Calculated properties

With r2SCAN, we obtain for KGeAs [R3m] a magnetic moment of 0.00 μB/atom. With r2SCAN, we obtain for orthorhombic DyPtGe [Pnma] (remark: 4f moments left out) a magnetic moment of 0.00 μB/atom. With HSE06, we obtain for ZnBeSe2 [Pmc21] a magnetic moment of 0.00 μB/atom. Calculations on monoclinic Ti₃Mo₂Ga₃H [C2/m] with r2SCAN yield a magnetic moment of 0.00 μB/atom. Calculations on tetragonal TlAlF₄ (thallium tetrafluoroaluminate) [I4/mcm] with r2SCAN yield a magnetic moment of 0.00 μB/atom. Calculations on rhombohedral NaSr₂As [R3̄m] with HSE06 yield a magnetic moment of 0.00 μB/atom. With r2SCAN, we obtain for tetragonal ZrNb₅ [P4/mmm] a magnetic moment of 0.00 μB/atom. Calculations on rhombohedral Sr₃LuAlO₆ [R3̄c] with r2SCAN yield a magnetic moment of 0.00 μB/atom. Calculations on MgCdSn2P4 [I-42m] with r2SCAN yield a magnetic moment of 0.00 μB/atom. With r2SCAN+rVV10, we obtain for monoclinic TlI₃ (thallium triiodide) [C2/m] a magnetic moment of 0.00 μB/atom. Calculations on Na4CuAuSb2 [Pnnm] with r2SCAN+rVV10 yield a magnetic moment of 0.00 μB/atom. Calculations on tetragonal SrAu₂Si₂ [I4/mmm] with r2SCAN yield a magnetic moment of 0.00 μB/atom. Calculations on tetragonal TmRh₄Al [I4/mmm] with r2SCAN (remark: 4f moments left out) yield a magnetic moment of 0.00 μB/atom. With r2SCAN+D4, we obtain for monoclinic ThBr₂Cl₂ [C2/m] a magnetic moment of 0.00 μB/atom. Calculations on Na3VTe4 [I-43m] with r2SCAN+rVV10 yield a magnetic moment of 0.00 μB/atom. With r2SCAN, we obtain for cubic NaAgSi [F4̄3m] a magnetic moment of 0.00 μB/atom. Calculations on rhombohedral KPd₃BiS₂ [R3̄m] with r2SCAN yield a magnetic moment of 0.00 μB/atom. With r2SCAN+rVV10, we obtain for hexagonal BaCuBi [P6₃/mmc] a magnetic moment of 0.00 μB/atom. With r2SCAN, we obtain for β-potassium chromate a magnetic moment of 0.00 μB/atom. Calculations on tetragonal Sr₂TiNbO₅S [P4mm] with r2SCAN (remark: the magnetic order is undecided) yield a magnetic moment of 0.00 μB/atom. With r2SCAN+rVV10, we obtain for ScCuP2 [P4/nmm] a magnetic moment of 0.00 μB/atom. Calculations on orthorhombic LiY₂Sn₆ [Cmmm] with r2SCAN yield a magnetic moment of 0.00 μB/atom. With r2SCAN, we obtain for trigonal Ga₆S₇ [P3m1] a magnetic moment of 0.00 μB/atom. Calculations on PbFCl-type lead fluoroiodide with rev-vdW-DF2 yield a magnetic moment of 0.00 μB/atom.